{"formula": "amorphous In-Ga-Zn oxide (In:Ga:Zn = 2:1:2)", "case": "Ga atom (bonded to 5 O; to 4 O without the defect; 2.46 Å from the defect) at interstitial H (charge +1; as a hydroxyl; nearest metals Ga at 2.3 Å, Zn at 2.4 Å, Ga at 2.5 Å, Ga at 2.9 Å and In at 3.3 Å)", "xc": "r2SCAN", "remark": "not checked against measurements; a learned potential made the glass; includes a lasting rearrangement of the glass; without the cell's charged background, about 0.2 eV higher per unit of positive charge; with the core hole its sign may differ", "initial-state Ga 1s core-level binding energy shift relative to the Ga average in the defect-free film [eV]": -0.06, "change in the atom's initial-state Ga 1s binding energy on introducing the defect [eV]": 0.00}
{"formula": "amorphous InGaZnO4 (cooled at 270 K/ps)", "case": "Ga atom (bonded to 4 O; 3.30 Å from the defect) at an O vacancy holding two H (charge +2; as one H on metal and a hydroxyl; the missing O was bonded to 1 In, 1 Ga and 2 Zn; nearest metals Ga at 1.8 Å, In at 2.1 Å, Zn at 2.4 Å, Zn at 2.5 Å and In at 3.5 Å)", "xc": "r2SCAN", "remark": "not checked against measurements; a learned potential made the glass; without the cell's charged background, about 0.2 eV higher per unit of positive charge; with the core hole its sign may differ", "initial-state Ga 1s core-level binding energy shift relative to the Ga average in the defect-free film [eV]": -0.09, "change in the atom's initial-state Ga 1s binding energy on introducing the defect [eV]": 0.08}
{"formula": "non-crystalline In–Ga–Zn oxide with [In]:[Ga]:[Zn] = 2:1:1", "case": "Ga atom (bonded to 4 O; 3.70 Å from the defect) at an O vacancy (charge 0; the missing O was bonded to 1 In, 1 Ga and 1 Zn; nearest metals Ga at 1.5 Å, In at 1.9 Å, Zn at 2.5 Å, Ga at 3.4 Å and Zn at 3.5 Å)", "xc": "r2SCAN", "remark": "not checked against measurements; a learned potential made the glass; with the core hole its sign may differ", "initial-state Ga 1s core-level binding energy shift relative to the Ga average in the defect-free film [eV]": -0.21, "change in the atom's initial-state Ga 1s binding energy on introducing the defect [eV]": 0.04}
{"formula": "amorphous In-Ga-Zn oxide (In:Ga:Zn = 1:1:4)", "case": "Ga atom (bonded to 4 O; 3.81 Å from the defect) (the higher in shift of 2 such) at interstitial H (charge -1; as H on metal; nearest metals Zn at 1.6 Å, Zn at 1.7 Å, Zn at 2.9 Å, Ga at 3.2 Å and In at 3.5 Å)", "xc": "r2SCAN", "remark": "not checked against measurements; a learned potential made the glass; usually not the lowest form at this charge; includes a lasting rearrangement of the glass; without the cell's charged background, about 0.2 eV higher per unit of positive charge; with the core hole its sign may differ", "initial-state Ga 1s core-level binding energy shift relative to the Ga average in the defect-free film [eV]": 0.22, "change in the atom's initial-state Ga 1s binding energy on introducing the defect [eV]": -0.23}